Computed values

crystal  symmetry  theory  calculated energy band gap [eV]
InAlSb2  I-42d, #122  HSE  1.34